Simulation summary

| Compound | Space group | System | Functional | Result |
|---|---|---|---|---|
| Ti2Ru3As2 | R3m | interstitial H, in the growth that favours it most | r²SCAN with HSE06 band edges | midgap formation energy 1.73 eV |
| lanthanum triiodide | Cmcm, #63 | (001) slab, I termination above LaI | r²SCAN+rVV10 | direction-averaged surface stress (tensile positive) 0.5 N/m |